DFT results

Q: What does DFT (PBE) give for LaCr4C4 (P42/n, no. 86)?
A: The average volume per atom is 10.8 Å³ per atom.

Task: estimate the DFT (PBE) result for TaSbS5 (I4mm).
Answer: average volume per atom 36.4 Å³ per atom

Task: estimate the PBE+U result for BiNi6PO12 (F-43m, no. 216).
Answer: a-axis lattice constant 9.507 angstrom

Q: What does DFT-LDA give for ScB3N4 (Imm2, no. 44) (at 3 GPa)?
A: The electron band mass is 0.60 m0.